DFT results

With PBEsol, we obtain for AlGa3PSb3 (#6) a D_calc of 4.958 g/cm3, a ⟨d_NN⟩ of 2.510 angstrom, an a of 7.298 angstrom, a lattice constant b of 4.215 angstrom, a unit cell dimension c of 7.298 angstrom and an angle between the a and c axes of the conventional cell of 109.4 °.